Simulation summary

Crystal & Symmetry & Functional & Result \\
\hline
Ta4VC5 & #87 & r2SCAN meta-GGA & largest site-resolved magnetic moment 1.18 μ_B; volume magnetization μ0M 0.00 T; magnitude of the spin polarisation of the Fermi-level density of states 0.00 %; ferromagnetic stabilization energy relative to the lowest competing magnetic order -66 meV per magnetic atom \\
ReB & #164 & r2SCAN meta-GGA & magnetization M 0.00 μ_B/atom \\
HfZrI8 & #13 & r2SCAN meta-GGA & K0 6 GPa \\
Na2LaNiAl21O35 & #2 & r2SCAN meta-GGA & magnetization M 0.00 μ_B/atom \\